First-principles data

| Formula | Symmetry | System | Theory | Remark | Result |
|---|---|---|---|---|---|
| gamma′-Cu<sub>3</sub>Al | - | - | hybrid DFT (HSE06) | - | V/N 12.5 Å3/atom |
| MgHfNbC | P2/c | 2/2 SL | hybrid DFT (HSE06) | - | calculated energy band gap 0.00 eV |
| Mn<sub>2</sub>Cu<sub>5</sub>Ni<sub>5</sub> | Pmc2<sub>1</sub> | 2/2 SL | hybrid DFT (HSE06) | - | calculated energy band gap 0.00 eV |
| PtZn<sub>3</sub> | I4/mmm | - | optB88-vdW | - | enthalpy of formation -0.51 eV atom⁻¹ |
| Cu2ScAlO4 | R-3m | 1 + 1 superlattice | BLYP | doubtful | orientationally averaged effective hole mass (harmonic average) 2.420 m_e |
| La<sub>2</sub>NiCuAs<sub>2</sub> | P-6m2 | - | hybrid DFT (HSE06) | - | enthalpy of formation -1.17 eV atom⁻¹ |
| BaCoRhP<sub>2</sub> | I-4m2 | - | DFT-PBEsol | - | V/N 18.3 Å3/atom |
| Nb<sub>6</sub>TlIn | Pm-3 | 1/1 SL | SevenNet-0 (machine-learned potential) | - | Debye characteristic temperature from elastic data 246.9 K |